We ran DFT (PBEsol) on Cu₃NiHf₈ in #123 and found that its V/N is 17.8 A^3/atom.

When CuScBaSe₃ in #63 (-3% uniaxial strain along [100]) is calculated with r2SCAN meta-GGA, the V/N is 23.8 A^3/atom.

When Cu4Al5 in P-1 is calculated with BEEF-vdW, the V/N is 14.2 A^3/atom.

When Pb₇S₃SeTe₃ in #160 is calculated with r2SCAN meta-GGA, the V/N is 30.4 A^3/atom.

When eta-InCu₂ in #194 is calculated with AM05, the V/N is 14.7 A^3/atom.

When SnZnY in #194 is calculated with DFT (PBEsol), the V/N is 21.7 A^3/atom.

We ran HISS on Ga₁₂AuPtSr₂ in #139 (+1% biaxial strain in the (100) plane) and found that its V/N is 19.9 A^3/atom.

We ran PET-MAD-S 1.6 (machine-learned potential) on Ga₂Rh₂ZrHfMg₂ in #115 (P-4m2 order with 100% unlike pairs) and found that its V/N is 16.7 A^3/atom.